Computed values

* two-Si-coordinated N dangling bond with extra F near the interface of Si3N4 and the polar faces of GaN, interface 2, GaN (000-1) (N face)/amorphous Si3N4, d = 1.8 Å into the Si3N4: r2SCAN (remark: one site in one model; the site was built around H, so may be tight; a lower structure may be missing; the passivant doesn't stay bonded at the defect; the defect moves or rebonds away from this site; not checked against measurements) energy gained by binding F, relative to interstitial F 4.7 Å into a-Si3N4, for EF at the centre of the GaN gap 0.31 eV, F binding energy (positive if bound) relative to interstitial F 4.7 Å into amorphous Si3N4, Fermi level at the CBM of GaN 0.20 eV